B2GP-PLYP-D3(BJ)//ωB97X-D3(BJ) gives the reaction AlS(g) → Al(g) + S(g) (remark: not checked against measurements) a bond cleavage energy at 0 K of 4.14 eV. ωB97M-V//ωB97X-D3(BJ) gives the gas-phase dissociation AcOEt → OAc + C2H5 (parent molecule: ethyl acetate) (remark: not checked against measurements) a bond cleavage energy at 0 K of 3.83 eV. B2GP-PLYP-D3(BJ)//ωB97X-D3(BJ) gives the gas-phase dissociation PdCpF → PdF + Cp (remark: not checked against measurements; a ground state's spin is unsure) a bond cleavage energy at 0 K of 2.39 eV. r²SCAN-D4//ωB97X-D3(BJ) gives the gas-phase dissociation TiCl4(PH3) → TiCl4 + PH3 (remark: not checked against measurements) a bond cleavage energy at 0 K of 0.16 eV. B2GP-PLYP-D3(BJ)//ωB97X-D3(BJ) gives PI$_{2}$ → PI + I (gas phase) (remark: not checked against measurements) a bond cleavage energy at 0 K of 2.01 eV. B2GP-PLYP-D3(BJ)//ωB97X-D3(BJ) gives the removal of PH$_{3}$ from gaseous GeH$_{2}$(PH$_{3}$) to leave GeH$_{2}$ (remark: not checked against measurements) a bond cleavage energy at 0 K of 0.89 eV. CCSD(T)//ωB97X-D3(BJ) gives the gas-phase dissociation SeMe → Se + CH3 (remark: not checked against measurements) a bond cleavage energy at 0 K of 2.61 eV. PBE0-D3(BJ)//ωB97X-D3(BJ) predicts that the gas-phase dissociation LaCl2(NEtMe) → LaCl2 + NEtMe (remark: not checked against measurements) has a bond cleavage energy at 0 K of 3.65 eV.